Computed values

We ran vdW-DF-cx on Cd substituting for Ga in orthorhombic LaGaO3 (Pnma) (1 in 8) (remark: doubtful: the moment doesn't fit the electron count, so bands are partly filled on this k-mesh) and found that its computed largest Eg near the Fermi energy is 3.306 eV and its computed energy gap between occupied and unoccupied states is 0.000 eV. In experiments on undoped LaGaO3 (orthorhombic perovskite, Pnma), the band gap is 4.4 eV.

When MgLi2SiSe4 (I-42m) is calculated with optB88-vdW, the Debye temperature from elastic constants is 252.0 K.

When YRhInGa4 (P4/mmm, No. 123) is calculated with hybrid DFT (HSE06), the electronic DOS in a window of about ±0.4 eV centered on the Fermi energy is 0.238 states/eV per atom.

We ran hybrid DFT (HSE06) on V4Nb2MoWTe16 (Amm2) (remark: doubtful: it includes the strain energy of another functional's geometry) and found that its E_form is -0.41 eV atom⁻¹.

We ran DFT (r2SCAN) on an ultrathin sheet of Td-tungsten ditelluride (2 monolayers) and found that its electronic DOS in a window of about ±0.2 eV centered on the Fermi energy is 0.146 states/eV per atom.

When a (11-20) slab of Sc4Ag2CuAl (R-3m, No. 166) (9.5 Å thin film) is calculated with hybrid DFT (HSE06), the WF is 3.68 eV.

We ran DFT (r2SCAN) on a (0001) slab of NbRu3 (P6_3/mmc, No. 194) (6.5 Å thin film) and found that its surface energy σ is 2.42 J/m^2.

We ran r2SCAN+SOC on a vanadium-on-W substitution (site 3 of 3) in W5Mo (P4/mmm, No. 123) (substitution level 1/20) and found that its electronic DOS in a window of about ±0.4 eV centered on the Fermi energy is 0.420 states/eV per atom.

We ran DFT (PBEsol) on a (001) slab of Zr6NbRh5 (Immm, No. 71) (6.9 Å thin film) and found that its surface energy σ is 1.78 J/m^2.

When a Sn-on-Fe substitution (Sn_Fe) (site 1 of 2) in ferric chloride (P1, No. 1) (substitution level 1/8) is calculated with SevenNet-l3i5+D3(BJ) (machine-learned potential), the ΔE_sub is -0.96 eV.

When ScCoGe (P-62m, No. 189) is calculated with DFT (PBEsol), the electronic DOS in a window of about ±0.2 eV centered on the Fermi energy is 0.563 states/eV per atom, the Voigt–Reuss–Hill shear modulus is 79.09 GPa, the E_Hill is 200.9 GPa, the elastic stiffness coefficient c11 is 239.0 GPa, the elastic stiffness coefficient c12 is 85.47 GPa and the elastic stiffness coefficient c13 is 112.3 GPa.

We ran SCAN+rVV10 on a (11-20) slab of MgPbSnS3 (P3m1, No. 156) (4.0 Å thin film) and found that its conduction band minimum below the vacuum level is 2.72 eV.

We ran DFT (LDA) on ScV2Ga4 (I4/mmm, No. 139) and found that its electronic DOS in a window of about ±0.2 eV centered on the Fermi energy is 0.523 states/eV per atom.

When Sc substituting for Ti in TiTaCr4 (F-43m) (1 in 4) is calculated with SevenNet-l3i5 (machine-learned potential), the ΔE_sub is 0.53 eV.

When Bi substituting for S (site 4 of 4) in TaWS4 (R3m) (1 in 16) is calculated with PET-MAD-S 1.6 (machine-learned potential) (remark: doubtful: it includes the strain energy of another functional's geometry), the ΔE_sub is 2.61 eV.

When an O-on-F substitution (O_F) in SrMoF6 (R-3, No. 148) (doped with 4.17% oxygen) is calculated with DFT (PBEsol) (remark: doubtful: the average over energy may be far from the value at the Fermi level itself, and can even change the other way), the electronic DOS in a window of about ±0.4 eV centered on the Fermi energy is 0.418 states/eV per atom.

We ran hybrid DFT (HSE06) on Sn2Ge6Se7Te (Pm, No. 6) and found that its computed largest Eg near the Fermi energy is 1.184 eV and its computed energy gap between occupied and unoccupied states is 1.184 eV.

We ran DFT (r2SCAN) on AgCu5P (P4/mmm, No. 123) and found that its unit cell dimension a is 3.857 Å and its c-axis lattice parameter is 6.205 Å.

When a (11-20) slab of BaMgAuZn (R3m, No. 160) (9.4 Å thin film) is calculated with HSE12s+SOC, the electronic DOS in a window of about ±0.2 eV centered on the Fermi energy is 0.588 states/eV per atom.

When a Ge-on-In substitution (Ge_In) in ZrPtPdIn (F-43m, No. 216) (substitution level 1/8) is calculated with hybrid DFT (HSE06), the electronic DOS in a window of about ±0.4 eV centered on the Fermi energy is 0.437 states/eV per atom.

We ran hybrid DFT (HSE06) on a (101) slab of Cu2ZrF8 (I422, No. 97) (9.4 Å thin film) and found that its magnetic moment per atom is 0.18 μB/atom.

We ran r2SCAN+D3(BJ) on H3CdSI3 (P1, No. 1) (remark: doubtful) and found that its hole conductivity effective mass (directional harmonic mean) is 0.942 m_0.

We ran DFT (r2SCAN) on a neutral Al vacancy (site 2 of 5) in Ru2Co2PtAl5 (P4mm) (40-atom cell) (remark: doubtful) and found that its total magnetization of the cell is 2.841 μB.

We ran DFT (r2SCAN) on FeRh2Al3 (P4/mmm, No. 123) and found that its electronic DOS in a window of about ±0.2 eV centered on the Fermi energy is 0.361 states/eV per atom.